DFT results

We ran HSE06 on r2SCAN geometries on an In atom (bonded to 5 O; 3.35 Å from the defect) at interstitial H (charge -1; as a hydroxyl; nearest metals Ga at 2.7 Å, In at 2.8 Å, In at 2.8 Å, Zn at 2.9 Å and In at 2.9 Å) in amorphous InGaZnO4 (a-InGaZnO4) (remark: such values missed their lab check, which had only other elements; a learned potential made the glass; it may ionize in a larger cell; metals trap two of the electrons, and in HSE06 such forms are almost never as stable as charge +1) and found that its nuclear quadrupole interaction constant C_Q(¹¹⁵In) is -248 MHz.